Calculated properties

[r2SCAN] wolframite-type InVO4 (space group P2/c): highest polar longitudinal frequency = 864 cm-1
[r²SCAN+rVV10] YbOCl (ytterbium oxide chloride) (space group #166), at T = 600 K: lattice thermal conductivity (a) = 8.6 W/(m K), lattice thermal conductivity (b) = 8.6 W/(m K), lattice thermal conductivity (c) = 0.79 W/(m K)
[r2SCAN] BaPtSn3 (space group #107): superconducting temperature at other mu star (0.10) = 0.14 K, superconducting temperature at other mu star (0.16) = 0.00 K
[r²SCAN+SOC] Ba3Al4O9 (space group #2), holes (remark: The holes are so heavy that they may hop rather than move in bands, which the calculation assumes): Seebeck coefficient at 900 K (doping 1e+18 per cm³) = 820 μV/K, Seebeck coefficient at 900 K (doping 1e+19 per cm³) = 621 μV/K, Seebeck coefficient at 900 K (doping 1e+20 per cm³) = 423 μV/K, Seebeck coefficient at 900 K (doping 1e+21 per cm³) = 228 μV/K
[r2SCAN] InSiO3 (space group #162): rms displacement along one axis at 298 K (In) = 0.069 Å, rms displacement along one axis at 298 K (Si) = 0.062 Å, rms displacement along one axis at 298 K (O) = 0.073 Å
[r²SCAN+U] NiF3 (nickel(III) fluoride) (space group #148): rms displacement at 298 K (Ni, c) = 0.069 Å, rms displacement at 298 K (Ni, perpendicular to c) = 0.073 Å, rms displacement at 298 K (F, c) = 0.099 Å, rms displacement at 298 K (F, perpendicular to c) = 0.095 Å
[r2SCAN] Sr2GaTaO6 (space group Fm-3m) (remark: has imaginary modes): electronic permittivity = 4.16, refractive index = 2.04, birefringence = 0.000, reflectance below the gap = 0.117, electronic polarisability = 15.0 Å³ per formula unit, highest polar longitudinal frequency = 767 cm-1
[r²SCAN+SOC] BaZnCr2O8 (space group #148), holes: Seebeck coefficient at 900 K (doping 1e+18 per cm³) = 846 μV/K, Seebeck coefficient at 900 K (doping 1e+19 per cm³) = 648 μV/K, Seebeck coefficient at 900 K (doping 1e+20 per cm³) = 449 μV/K, Seebeck coefficient at 900 K (doping 1e+21 per cm³) = 249 μV/K